Simulation summary

[hybrid DFT (HSE06)] Ti4Pd4Zn (space group I4/mmm), (001) surface, 3.8 Å film: electron work function = 3.9 eV
[hybrid DFT (HSE06)] CuIn4Pd (space group I422), (100) slab, 6.6-Å-thick slab (remark: doubtful): electron work function = 4.1 eV